substitutional Co on Si sites at the (011) twin boundary of MnP-type NiSi, solute on the Si site 2.0 Å away from the interface plane, boundary area of 0.66 nm² per solute atom by r2SCAN (remark: not checked against measurements) -> energy change on moving the solute from a substitutional site in bulk NiSi to the segregation site 0.16 eV